DFT results

CH₂CHCH(ads) → CHCHCH(ads) + H(ads) on C54-TiSi₂(131) (Si/Ti termination, a < b < c)
functional: optB88-vdW//rev-vdW-DF2
remark: not checked against measurements
reaction energy E_rxn, non-interacting separate adsorbates: 0.14 eV

the reaction Rh(acac)3* + O* → Rh(acac)2* + CH3C(O)2CHC(CH3)O* on Rh(211), acac: acetylacetonate
functional: RPBE//rev-vdW-DF2
remark: this method puts whole depositions too far uphill
reaction energy E_rxn, non-interacting separate adsorbates: 0.35 eV

the reaction SiHI2* → SiI2* + H* on Si-terminated Mo3Si(110) precovered with 14.8 F per nm², 1.35 nm² cell
functional: rev-vdW-DF2
remark: not checked against measurements; the surface itself rearranges; the layer rearranges into a higher form than its reference, and a lower one may exist; the layer rearranges into a lower form than its reference; the layer has a lower arrangement that the search missed; may include a further rebuilding of the surface
reaction energy E_rxn, non-interacting separate adsorbates: -0.44 eV

Ge(111), with one H on each top Ge atom, reaction Ge-H* + WF6 → Ge-WF5* + HF (ligand exchange on a hydrogen-ended surface), 1.25 nm² cell
functional: HSE06-D3(BJ)//r²SCAN+rVV10
remark: not checked against measurements
ΔE_rxn from the separated reactants to the separated products: 0.57 eV
pre-desorption reaction energy, from separated reactants to adsorbed products: 0.53 eV
product desorption energy: 0.04 eV

clean Si(001)-2×1 with rebonded SB steps, reaction SnH4(g) → SnH3* + H* (dissociative adsorption) at the two atoms of the upper terrace's last dimer (bare Si and bare Si), 4.73 nm² cell
functional: RPBE//r²SCAN+rVV10
remark: not checked against measurements; the steps were kept buckled, though a level form with spins is lower in some methods
ΔE_rxn from the separated reactants to the product: -1.91 eV

clean Ti(0001), reaction SiH4 → SiH3* + H* (dissociative adsorption), 1.19 nm² simulation cell
functional: rev-vdW-DF2//r²SCAN+rVV10
remark: not checked against measurements; its electronic state is in doubt; other bonds change too; r2SCAN+rVV10's magnetism here may be an artefact
ΔE_rxn from the separated reactants to the product: -4.42 eV

surface reaction AlH(CH₃)Cl_ads → AlH(CH₃)_ads + Cl_ads on RuAl(110), Al/Ru termination
functional: rev-vdW-DF2
remark: this method puts whole depositions too far uphill
reaction energy E_rxn, non-interacting separate adsorbates: -0.16 eV

reaction Hf(NH2)CpCl3* → Hf(NH2)CpCl2* + Cl* on Hf/N-terminated HfN(100)
functional: r²SCAN+rVV10//rev-vdW-DF2
remark: this method puts whole depositions too far uphill
reaction energy E_rxn, non-interacting separate adsorbates: -0.72 eV

the reaction Si3H8* → SiH3SiH2* + SiH3* on Si-terminated PtSi(011) (axes b < a < c) precovered with 15.8 Si per nm², 1.58 nm² cell
functional: rev-vdW-DF2
remark: not checked against measurements; the surface itself rearranges; the layer rearranges into a lower form than its reference; the search may have missed a lower arrangement of the layer
reaction energy E_rxn, non-interacting separate adsorbates: -1.47 eV

the reaction TiCpCl3* + H* → TiCl3* + CpH* on Si/Ti-terminated Ti5Si3(0001)
functional: optB88-vdW//rev-vdW-DF2
remark: this method puts whole depositions too far uphill; the program warned about an electronic state
reaction energy E_rxn, non-interacting separate adsorbates: -0.27 eV

the reaction CH3CH2I* → CH3CHI* + H* on Ru(0001) precovered with 5.9 Cl per nm², 1.02 nm² cell
functional: optB88-vdW//rev-vdW-DF2
remark: not checked against measurements
reaction energy E_rxn, non-interacting separate adsorbates: 0.40 eV

H-free amorphous silicon oxycarbide with 9 at.% C (Si₄₂C₁₀O₆₄ model), reaction Si-C + HBr → Si-Br + H-C of one molecule with one Si-C bond, one site selected for low TS energy, d(Si–C) = 1.97 Å, attacked Si with 2 O and 2 C neighbors, leaving C with 4 Si, ∠Si–C–Si = 84°, 104°, 129° from the attacked bond
functional: r²SCAN on r²SCAN+rVV10 geometries
remark: the same calculation in r2SCAN+rVV10 missed its lab check on reaction energies; the glass is a bond-switching model
ΔrE relative to the infinitely separated molecule and glass, negative if exoergic: 0.77 eV

a-Zr₂Al₂O₇, reaction Zr-O + HBr → Zr-Br + H-O of one molecule with one Zr-O bond, one 2.17 Å site chosen for low transition-state and product energies, attacked Zr having 7 O nearest neighbours, leaving O having 1 Al and 2 Zr, at angles of 99° and 138° to the bond
functional: rev-vdW-DF2 on r²SCAN+rVV10 geometries
remark: the same calculation in r2SCAN+rVV10 missed its lab check on reaction energies; a learned potential made the glass; other bonds change too; the search is unsure in glasses with a metal; the molecule falls apart with no barrier; the attacked bond doesn't fully break
ΔrE relative to the infinitely separated molecule and glass, negative if exoergic: 0.25 eV

SiCl₃F(ads) → SiCl₃(ads) + F(ads) on NiSi(010) (Ni/Si termination, b < a < c)
functional: r²SCAN+rVV10//rev-vdW-DF2
remark: not checked against measurements
reaction energy E_rxn, non-interacting separate adsorbates: -1.22 eV

NiAl(110) with 4.3 Br per nm² on the terrace, etch step *NiBr + *Br → NiBr2(g) (the Ni is an adatom, and takes Br from the terrace), in-plane supercell area: 0.92 nm2
functional: r²SCAN+rVV10
remark: not checked against measurements; the open-shell product is less sure
overall reaction energy to the desorbed products: 2.81 eV
energy to desorb the gaseous product from its lowest-energy adsorbed form found: 3.05 eV

CH₃N* → CH₃* + N* step on Al-terminated D0₂₃-ZrAl₃(110)
functional: rev-vdW-DF2
remark: not checked against measurements
reaction energy E_rxn, non-interacting separate adsorbates: -0.17 eV

the reaction H2* + F* → HF* + H* on Ru/Si-terminated CsCl-type RuSi(110) precovered with 15.4 F per nm², 0.97 nm² cell
functional: RPBE//rev-vdW-DF2
remark: not checked against measurements; the surface itself rearranges; the layer rearranges into a lower form than its reference; an adsorbed state may be short-lived; the layer has a lower arrangement that the search missed; the search may have missed a lower arrangement of the layer; may include a further rebuilding of the surface; the layer is metastable
reaction energy E_rxn, non-interacting separate adsorbates: -1.34 eV

elementary step Ir(cyclo[C(CH₂CH₂)CHCHCHCH])(ads) → Ir(ads) + cyclo[C(CH₂CH₂)CHCHCHCH](ads) on the Ir(100) surface
functional: rev-vdW-DF2
remark: this method puts whole depositions too far uphill; an adsorbate's ring lies on the surface, and has nearly left its metal
reaction energy E_rxn, non-interacting separate adsorbates: -0.01 eV

CHNH₂* → CHNH* + H* on the Al-terminated Ni₂Al₃(101̄1) surface
functional: r²SCAN+rVV10//rev-vdW-DF2
remark: not checked against measurements
reaction energy E_rxn, non-interacting separate adsorbates: -0.95 eV

SiHCl₃* → SiHCl₂* + Cl* elementary reaction on Si-terminated IrSi ((011) facet, axes b < a < c) with an Ir precoverage of 19.1 per nm², periodic surface cell of 1.57 square nanometres
functional: rev-vdW-DF2
remark: not checked against measurements; the surface itself rearranges; it may split as it lands; an adsorbed state may be short-lived
reaction energy E_rxn, non-interacting separate adsorbates: -1.55 eV

the reaction MoBr4* + H* → MoBr3* + HBr* on Si-terminated Mo5Si3(110)
functional: optB88-vdW//rev-vdW-DF2
remark: this method puts whole depositions too far uphill
reaction energy E_rxn, non-interacting separate adsorbates: -0.08 eV

elementary step N₂H₄* → NH₂NH* + H* on Br-covered Mo(321) with 6.3 preadsorbed Br atoms per nm², periodic surface cell of 1.11 square nanometres
functional: r²SCAN+rVV10//rev-vdW-DF2
remark: not checked against measurements
reaction energy E_rxn, non-interacting separate adsorbates: -0.93 eV

H-precovered 4H-SiC(0001) surface with bilayer steps, bare only where the reaction needs open sites, reaction CH3* + H* → CH4(g) (recombinative desorption) at an atom of a step's edge and a top atom bonded to it (C-CH3 and Si-H), 2.62 nm² simulation cell
functional: r²SCAN+rVV10
remark: not checked against measurements
reaction energy ΔEr to the isolated products: 1.80 eV

SiH₂I₂* ⟶ SiH₂I* + I* on a 6.1 nm⁻² I-precovered, Si-terminated NiSi₂(111) surface, periodic surface cell of 1.15 square nanometres
functional: RPBE//rev-vdW-DF2
remark: not checked against measurements
reaction energy E_rxn, non-interacting separate adsorbates: 1.05 eV